When a surface Zn atom (bonded to 3 O, and to O of the adsorbate; 1.3 Å below the adsorbate-free surface's top heavy atom) beside the adsorbed product of the step O-ZnEt* + OH → O-Zn(OH)* + Et (earlier: ZnEt2 binds at O-H and loses Et as C2H6) on hydroxyl-covered wurtzite-type ZnO(0001) bearing 5.6 bridge-bonded OH groups per square nanometer (coverage 0.92 per nm²) is calculated with r²SCAN on r²SCAN+rVV10 geometries (remark: the slab has an unscreened polarization field; the product may have lower forms), the atoms-in-molecules (AIM) charge on Zn in the ground state is 1.27 e and the q_Bader(Zn) with the core hole (hole charge included) is 1.85 e.